amorphous InGaZnO4, In atom (bonded to 5 O; to 6 O without the defect; 3.03 Å from the defect) at an O vacancy holding one H (charge -1; as H on metal; the missing O was bonded to 3 In and 1 Zn; nearest metals Zn at 1.5 Å, Zn at 1.7 Å, Zn at 1.8 Å, Zn at 2.4 Å and Zn at 3.2 Å) | LAK on r²SCAN geometries (remark: such values missed their lab check, which had only other elements; a learned potential made the glass; metals trap two of the electrons, and in HSE06 such forms are almost never as stable as charge +1; includes a lasting rearrangement of the glass) | C_Q(¹¹⁵In): -249 MHz